Calculated properties

- reaction Ir(MeCp)(cod)* → Ir(cyclo[C(CH2)CHCHCHCH])(cod)* + H* on Ir(111) precovered with 7.4 O per nm², 1.61 nm² cell, cod: 1,5-cyclooctadiene: RPBE//rev-vdW-DF2 (remark: includes a transfer of charge that depends on the cell, and is probably overstated; the reactant is unbound in this method, so this means little) E_TS − E_IS, with the adsorbed reactant as initial state 1.65 eV
- N2H4(ads) → NH2NH(ads) + H(ads) on Ru(0001) at a PF3 precoverage of 2.9 nm⁻², 1.02 nm² cell: optB88-vdW//rev-vdW-DF2 (remark: the same calculation in rev-vdW-DF2 missed its lab check on clean surfaces' barriers) E_TS − E_IS, with the adsorbed reactant as initial state 1.06 eV, reverse activation barrier from the separately adsorbed products 1.57 eV, change in apparent activation energy relative to the clean surface, both measured from the gas phase -0.18 eV
- the reaction CH3CCH* → CH2CCH* + H* on Al-terminated NiAl(100): optB88-vdW//rev-vdW-DF2 (remark: the same calculation in rev-vdW-DF2 missed its lab check) E_TS − E_IS, with the adsorbed reactant as initial state 1.18 eV, transition-state energy relative to the gas-phase reactant -1.77 eV
- the reaction Rh(CH2CHCHCH2)(Cp)* → Rh(cyclo[CCHCHCHCH])(CH2CHCHCH2)* + H* on Rh(111) precovered with 10.2 O per nm², 1.57 nm² cell: rev-vdW-DF2 (remark: this method missed its lab check on clean surfaces' barriers; an adsorbate's ring lies on the surface, and has nearly left its metal; only an estimate, as no saddle converged) E_TS − E_IS, with the adsorbed reactant as initial state 0.76 eV
- the reaction HCOOH* → HCO* + OH* on Mo(110) precovered with 10.7 O per nm², 1.12 nm² cell: optB88-vdW//rev-vdW-DF2 (remark: the same calculation in rev-vdW-DF2 missed its lab check on clean surfaces' barriers; the layer rearranges into a lower form than its reference; the layer has a lower arrangement that the search missed; the barrier may be far too high, as the path may not begin at the reactant's lowest pose; counts from the reactant's rearranged layer; the top may be too high, as its layer is in a higher form than the reactant's) E_TS − E_IS, with the adsorbed reactant as initial state 0.53 eV
- *CH3CHCCHCCHCH → *CH3CCCHCCHCH + *H on the Co/Si-terminated CoSi2(110) facet: r2SCAN+rVV10//rev-vdW-DF2 (remark: the same calculation in rev-vdW-DF2 missed its lab check) E_TS − E_IS, with the adsorbed reactant as initial state 1.15 eV
- the reaction Al(CH3CH(CH2)CH3)(iPr-amd)* → Al(iPr-amd)* + CH3CH(CH2)CH3* on Al/Cu-terminated η2-CuAl(001) (axes b < c < a), iPr-amd: N,N'-diisopropylacetamidinate: optB88-vdW//rev-vdW-DF2 (remark: the same calculation in rev-vdW-DF2 missed its lab check) E_TS − E_IS, with the adsorbed reactant as initial state 0.92 eV
- dissociation of adsorbed CH3N(CH3)CH2CH2NCH3 into CH3N(CH3)CH2CHNCH3* and H* on Al-terminated Ni2Al3(10-11): optB88-vdW//rev-vdW-DF2 (remark: the same calculation in rev-vdW-DF2 missed its lab check) E_TS − E_IS, with the adsorbed reactant as initial state 1.37 eV
- the reaction SiCl2(CH3)2* → SiCl2CH3* + CH3* on Cu(111): RPBE//rev-vdW-DF2 (remark: the reactant is unbound in this method, so this means little) E_TS − E_IS, with the adsorbed reactant as initial state 2.77 eV
- the reaction AlH(hfac)* → Al(hfac)* + H* on Al/Cu-terminated θ-CuAl2(101), hfac: hexafluoroacetylacetonate: r2SCAN+rVV10//rev-vdW-DF2 (remark: the same calculation in rev-vdW-DF2 missed its lab check) E_TS − E_IS, with the adsorbed reactant as initial state 0.64 eV
- MoO2Cl2(a) → MoOCl2(a) + O(a) on Si-terminated Mo3Si(110) predosed to a coverage of 7.4 Cl atoms/nm², 1.35 nm² cell: RPBE//rev-vdW-DF2 (remark: the layer rearranges into a higher form than its reference, and a lower one may exist; the reactant is unbound in this method, so this means little) E_TS − E_IS, with the adsorbed reactant as initial state 0.27 eV
- the reaction Zr(CH3CH(CH2)CH3)CpCl2* → ZrCpCl2* + CH3CH(CH2)CH3* on Al-terminated D023-ZrAl3(110): RPBE//rev-vdW-DF2 (remark: the barrier may be too low, as DFT didn't follow the whole path; the top lies below the separated reactants or products) E_TS − E_IS, with the adsorbed reactant as initial state -0.08 eV
- SiHF* → SiH* + F* on Pt(111): r2SCAN+rVV10//rev-vdW-DF2 (remark: the same calculation in rev-vdW-DF2 missed its lab check; the saddle has no imaginary mode on a rigid slab) E_TS − E_IS, with the adsorbed reactant as initial state 1.67 eV
- bond scission in SiH4* giving SiH3* + H* on Si-terminated tetragonal WSi2(112) after adsorption of an additional 7.2 Si atoms nm⁻², 1.24 nm² cell: RPBE//rev-vdW-DF2 (remark: the reactant is unbound in this method, so this means little) E_TS − E_IS, with the adsorbed reactant as initial state 0.88 eV
- elementary step Si2Cl6* → SiCl2SiCl3* + Cl* on the Si-terminated ZrSi2(021) surface, axes c < a < b: RPBE//rev-vdW-DF2 (remark: an adsorbed state has a lower form, perhaps behind a barrier; DFT didn't follow the whole path; the reactant is unbound in this method, so this means little) E_TS − E_IS, with the adsorbed reactant as initial state 0.74 eV